| Crystal | Case | Method | Remark | Mean nearest-neighbor distance of F [Å] | Shortest nearest-neighbor distance of F [Å] | Longest nearest-neighbor distance of F [Å] | Displacement of F from the lattice site [Å] | Mean nearest-neighbor distance of the replaced atom in the undoped host [Å] | Mean linear lattice strain if the cell were freed [%] |
|---|---|---|---|---|---|---|---|---|---|
| InAs (F-43m) with F on 3.12% of the As sites (5.6×10²⁰ cm⁻³) | periodic array of neutral dopants, at the undoped r2SCAN+rVV10 lattice, site symmetry mm2 | r2SCAN | not checked against measurements | 2.689 | 2.217 | 3.162 | 1.24 | 2.634 | -0.307 |